DFT results

[HSE06] CsCu5Se3 (Pmma), (001) surface, ending in Cs over 2 Se, from the bulk band edges (remark: The ionisation energy lies outside the usual range, so it may be wrong): ionization energy = 1.88 eV
[r2SCAN] BaBiO(BO3) (Pnma), neutral B monovacancy (V_B), boron chemical potential at its upper limit: defect formation energy = 8.98 eV
[HSE06] Ta2V0.917Mg0.083O6 (P42/mnm), chemically disordered alloy: computed band gap = 1.56 eV
[r2SCAN] FePd3Pt4 (I4/mmm), (101) surface, terminated by a half-occupied layer of Pd, with Pt, Pd and Pt beneath: work function = 5.07 eV